DFT results

Formula & Symmetry & Functional & DMC atomization energy per atom [eV/atom] \\
\hline
orthorhombic MgNa$_{2}$I$_{4}$ & Pnma & diffusion Monte Carlo on cohesion (with LDA's fixed nodes) & 2.72 \\